Crystal  Symmetry  System  Theory  Mean NN distance [Å]  Film thickness (nucleus to nucleus) [Å]  Minimum nearest-neighbour distance [Å]
LaRh2NiGa4  R-3m  (10-10) surface, 6.0 Å film  r²SCAN  2.507  5.402  2.345
monoclinic LuNbO4  C2/m  (001) face, 13.5 Å film  HSE06  1.940  13.27  1.697
hexagonal Al2PZr6  P-62m  (10-10) face, 13.0 Å film  r²SCAN  2.772  11.24  2.653
HfNbTi2C4  Cm  (010) surface, 4.7 Å film  r²SCAN  2.130  3.150  2.078
tetragonal As4CdGeIn2  I-42m  (100) face, 6.0 Å film  r²SCAN  2.604  5.651  2.478
tetragonal AuBr4Fr5  I4/mmm  (100) face, 5.2 Å film  HSE06  3.526  2.473  3.517
Co3Ga2Ge2  Immm  (100) surface, 7.8 Å film  r²SCAN  2.357  6.394  2.284
tetragonal SnTi2  I4/mmm  (001) face, 18.0 Å film  r²SCAN  2.856  16.35  2.831